Calculated properties

La3O4Br [Cmcm], at 300 K; r2SCAN; frequency below which heat is carried in 100 nm grains (50%): 82 cm-1; frequency below which heat is carried in 100 nm grains (90%): 230 cm-1
Ho(SeO3)Cl [Pnma], at 300 K; r2SCAN; frequency below which heat is carried in 100 nm grains (50%): 47 cm-1; frequency below which heat is carried in 100 nm grains (90%): 172 cm-1
Ba₂VN₃ [Cmce], absolute temperature 300 K; r2SCAN; frequency below which heat is carried in 100 nm grains (50%): 76 cm-1; frequency below which heat is carried in 100 nm grains (90%): 409 cm-1
K₂PrCl₅ [Pnma], absolute temperature 300 K; r²SCAN+rVV10; frequency below which heat is carried in 100 nm grains (50%): 36 cm-1; frequency below which heat is carried in 100 nm grains (90%): 109 cm-1
CrMo₂Se₂S₄ [R3m], absolute temperature 300 K; r²SCAN+rVV10; frequency below which heat is carried in 100 nm grains (50%): 115 cm-1; frequency below which heat is carried in 100 nm grains (90%): 174 cm-1
Cu₂FeAlO₄ [P3̄m1], absolute temperature 300 K; r²SCAN+U; frequency below which heat is carried in 100 nm grains (50%): 155 cm-1; frequency below which heat is carried in 100 nm grains (90%): 364 cm-1
La₂MgS₄ [Pnma], absolute temperature 600 K; r²SCAN+rVV10; frequency below which heat is carried in 100 nm grains (50%): 40 cm-1; frequency below which heat is carried in 100 nm grains (90%): 120 cm-1
Bi₃GaS₆ [Cmc2₁], absolute temperature 300 K; r²SCAN+rVV10; frequency below which heat is carried in 100 nm grains (50%): 32 cm-1; frequency below which heat is carried in 100 nm grains (90%): 164 cm-1
PbSe (lead selenide) [Cm], absolute temperature 300 K; r²SCAN+rVV10; frequency below which heat is carried in 100 nm grains (50%): 28 cm-1; frequency below which heat is carried in 100 nm grains (90%): 63 cm-1
Ag₂ZnGeTe₄ [I4̄], absolute temperature 300 K; r²SCAN+rVV10; frequency below which heat is carried in 100 nm grains (50%): 32 cm-1; frequency below which heat is carried in 100 nm grains (90%): 80 cm-1
SrCaZn₂F₈ [I4̄], absolute temperature 300 K; r2SCAN; frequency below which heat is carried in 100 nm grains (50%): 49 cm-1; frequency below which heat is carried in 100 nm grains (90%): 208 cm-1
CeCuH₄ [Ama2], absolute temperature 300 K; r2SCAN; frequency below which heat is carried in 100 nm grains (50%): 81 cm-1; frequency below which heat is carried in 100 nm grains (90%): 132 cm-1
Nb₂NiSe₂S₄ [C2/m], absolute temperature 300 K; r²SCAN+rVV10; frequency below which heat is carried in 100 nm grains (50%): 81 cm-1; frequency below which heat is carried in 100 nm grains (90%): 198 cm-1
TiSn(PO₄)₂ [P2₁/m], absolute temperature 300 K; r2SCAN; frequency below which heat is carried in 100 nm grains (50%): 78 cm-1; frequency below which heat is carried in 100 nm grains (90%): 321 cm-1
KErS₂ [R3̄m], absolute temperature 300 K; r²SCAN+rVV10; frequency below which heat is carried in 100 nm grains (50%): 76 cm-1; frequency below which heat is carried in 100 nm grains (90%): 139 cm-1
Ag₂FeScO₄ [P3̄m1], absolute temperature 300 K; r²SCAN+U; frequency below which heat is carried in 100 nm grains (50%): 122 cm-1; frequency below which heat is carried in 100 nm grains (90%): 300 cm-1
Ba₄SnP₄ [P4₂/nmc], absolute temperature 300 K; r²SCAN+rVV10; frequency below which heat is carried in 100 nm grains (50%): 35 cm-1; frequency below which heat is carried in 100 nm grains (90%): 83 cm-1
TiGeO₄ [Cmmm], absolute temperature 300 K; r2SCAN; frequency below which heat is carried in 100 nm grains (50%): 179 cm-1; frequency below which heat is carried in 100 nm grains (90%): 370 cm-1
SiS (silicon monosulfide) [Cmc2₁], absolute temperature 300 K; r²SCAN+rVV10; frequency below which heat is carried in 100 nm grains (50%): 131 cm-1; frequency below which heat is carried in 100 nm grains (90%): 285 cm-1
Na₄OsH₆ [R3̄c], absolute temperature 300 K; r2SCAN; frequency below which heat is carried in 100 nm grains (50%): 54 cm-1; frequency below which heat is carried in 100 nm grains (90%): 123 cm-1
2H-CuGaO2 [P63/mmc], at 300 K; r2SCAN; frequency below which heat is carried in 100 nm grains (50%): 129 cm-1; frequency below which heat is carried in 100 nm grains (90%): 294 cm-1
MnHf(AsO₄)₂ [I4̄m2], absolute temperature 600 K; r²SCAN+U; frequency below which heat is carried in 100 nm grains (50%): 82 cm-1; frequency below which heat is carried in 100 nm grains (90%): 231 cm-1
pyrite-type platinum diarsenide, absolute temperature 300 K; r2SCAN; frequency below which heat is carried in 100 nm grains (50%): 87 cm-1; frequency below which heat is carried in 100 nm grains (90%): 163 cm-1
Cu₄SiP₈ [I4₁/a], absolute temperature 300 K; r2SCAN; frequency below which heat is carried in 100 nm grains (50%): 61 cm-1; frequency below which heat is carried in 100 nm grains (90%): 248 cm-1
Na₅ErMo₄O₁₆ [I4₁/a], absolute temperature 300 K; r2SCAN; frequency below which heat is carried in 100 nm grains (50%): 41 cm-1; frequency below which heat is carried in 100 nm grains (90%): 173 cm-1
CdAsP [I212121], at 600 K; r2SCAN; frequency below which heat is carried in 100 nm grains (50%): 46 cm-1; frequency below which heat is carried in 100 nm grains (90%): 106 cm-1
Mg₂PdO₄ [Cmmm], absolute temperature 600 K; r2SCAN; frequency below which heat is carried in 100 nm grains (50%): 172 cm-1; frequency below which heat is carried in 100 nm grains (90%): 381 cm-1
La₂CrO₆ [C2/c], absolute temperature 300 K; r2SCAN; frequency below which heat is carried in 100 nm grains (50%): 71 cm-1; frequency below which heat is carried in 100 nm grains (90%): 362 cm-1
Cu₂CdSnTeSe₃ [Cm], absolute temperature 300 K; r²SCAN+rVV10; frequency below which heat is carried in 100 nm grains (50%): 36 cm-1; frequency below which heat is carried in 100 nm grains (90%): 86 cm-1
alpha-Sr₂Cu(BO₃)₂, absolute temperature 300 K; r2SCAN; frequency below which heat is carried in 100 nm grains (50%): 64 cm-1; frequency below which heat is carried in 100 nm grains (90%): 164 cm-1
Gd2Ge2O7 [P41212], at 300 K; r2SCAN; frequency below which heat is carried in 100 nm grains (50%): 60 cm-1; frequency below which heat is carried in 100 nm grains (90%): 124 cm-1
Mn2SnS6 [C2/m], at 300 K; r²SCAN+rVV10; frequency below which heat is carried in 100 nm grains (50%): 88 cm-1; frequency below which heat is carried in 100 nm grains (90%): 160 cm-1